{"formula": "ScAg2Zn", "sg": "Cmcm", "case": "(001) face, 9.2 Å thick", "xc": "r2SCAN meta-GGA", "electron work function [eV]": 4.21}
{"formula": "Li2Ba2SbBi", "sg": "P-6m2", "case": "(11-20) face, 4.9 Å thick", "xc": "r2SCAN+D4", "electron affinity χ [eV]": 1.91}
{"formula": "Ti2CrSi2", "sg": "P4/mbm", "xc": "SevenNet-0 (machine-learned potential)", "elastic modulus C44 [GPa]": 82.12, "highest zone-center phonon frequency of the computed cell [cm⁻¹]": 486.0, "Poisson's ratio from the Hill-averaged bulk and shear moduli": 0.346, "longitudinal sound velocity v_l (polycrystalline) [km s⁻¹]": 7.172, "S-wave velocity of the polycrystalline material [km s⁻¹]": 3.478, "Debye temperature (elastic) [K]": 480.2}
{"formula": "La5Ir2Sb", "sg": "Fmmm", "xc": "OFR2", "mean density of states in a window of roughly ±0.4 eV centred on E_F [states/eV per atom]": 0.931}